DFT-HSE06 gives a N_O center in ferroelectric orthorhombic HfO2 (O site surrounded by 3 Hf atoms averaging 2.10 Å away, m_tot(q = +2) = 1 μB, m_tot(q = +1) = 0 μB, q = +1 not in its ground-state configuration) a ΔQ (+2/+1) of 2.75 amu^½ Å and a maximum displacement of any atom between the q = +2 and q = +1 geometries of 0.21 Å.

DFT-HSE06 predicts that Si_Hf near the a-HfO2/a-SiO2 interface (at a depth of 0.3 Å in amorphous HfO2 from interface 2, 7-fold coordinated by O) (remark: one site in one model; a metastable level; involves a charge at which the stack's own anions bond to each other; not converged with the cell's size; this method missed its lab check; includes rebonding) has a ΔQ (+2/+1) of 18.1 amu^½ Å.